Computed values

Formula, Symmetry, Functional, Remark, Result
YFe4N4, I4/m, r²SCAN, -, highest magnetic moment on any atom 2.96 Bohr magnetons; μ_0M_s 0.00 T; absolute DOS spin polarization at EF 0.0 %; energy gain of the FM state over the most stable alternative spin configuration -212 meV per magnetic atom
BaAg2CuV2O8, P-1, r²SCAN, the magnetic order is undecided, highest magnetic moment on any atom 0.68 Bohr magnetons; μ_0M_s 0.00 T; energy gain of the FM state over the most stable alternative spin configuration 0.0 meV per magnetic atom
Eu3(BO3)2, R-3m, r²SCAN, -, highest magnetic moment on any atom 6.79 Bohr magnetons; μ_0M_s 1.62 T; absolute DOS spin polarization at EF 93 %; energy gain of the FM state over the most stable alternative spin configuration 11 meV per magnetic atom
RbV2HS2, P4/mmm, r²SCAN+rVV10, -, highest magnetic moment on any atom 1.61 Bohr magnetons; μ_0M_s 0.00 T; energy gain of the FM state over the most stable alternative spin configuration -395 meV per magnetic atom
CsOsTeO6, P4122, HSE06+D3, -, highest magnetic moment on any atom 1.23 Bohr magnetons; μ_0M_s 0.00 T
PtGa2MoO6, Cmmm, HSE, -, highest magnetic moment on any atom 1.17 Bohr magnetons; μ_0M_s 0.00 T
Li4Sn, R-3m, r²SCAN, -, highest magnetic moment on any atom 0.04 Bohr magnetons; μ_0M_s 0.03 T; absolute DOS spin polarization at EF 36 %
Ba2Mn3ZnAs4, C222, r²SCAN, -, highest magnetic moment on any atom 4.05 Bohr magnetons; μ_0M_s 0.25 T; energy gain of the FM state over the most stable alternative spin configuration -342 meV per magnetic atom
CeSc4GaAl4, R-3m, r²SCAN, -, highest magnetic moment on any atom 0.82 Bohr magnetons; μ_0M_s 0.00 T; absolute DOS spin polarization at EF 0.0 %; energy gain of the FM state over the most stable alternative spin configuration -6 meV per magnetic atom
PbFeF7, C2/c, r²SCAN+U, -, highest magnetic moment on any atom 4.08 Bohr magnetons; μ_0M_s 0.00 T; energy gain of the FM state over the most stable alternative spin configuration -22.2 meV per magnetic atom
Ti2Mn2AlC3, P63/mmc, r²SCAN, -, highest magnetic moment on any atom 2.07 Bohr magnetons; μ_0M_s 0.00 T; absolute DOS spin polarization at EF 0.0 %; energy gain of the FM state over the most stable alternative spin configuration -38 meV per magnetic atom
LaAcCr2O6, P42/mnm, r²SCAN+rVV10, -, highest magnetic moment on any atom 2.30 Bohr magnetons; μ_0M_s 0.00 T; energy gain of the FM state over the most stable alternative spin configuration -121 meV per magnetic atom
Cu2O(SeO4), C2/m, r²SCAN, -, highest magnetic moment on any atom 0.63 Bohr magnetons; μ_0M_s 0.00 T
PdPtAu, P4/nmm, r²SCAN, -, highest magnetic moment on any atom 0.43 Bohr magnetons; μ_0M_s 0.16 T; absolute DOS spin polarization at EF 34 %; energy gain of the FM state over the most stable alternative spin configuration 0.0 meV per magnetic atom
KNiH3, Pm-3m, r²SCAN+rVV10, -, highest magnetic moment on any atom 1.10 Bohr magnetons; μ_0M_s 0.00 T; energy gain of the FM state over the most stable alternative spin configuration -218 meV per magnetic atom
BaCo2S4, I4/m, r²SCAN, -, highest magnetic moment on any atom 2.28 Bohr magnetons; μ_0M_s 0.15 T; energy gain of the FM state over the most stable alternative spin configuration -169 meV per magnetic atom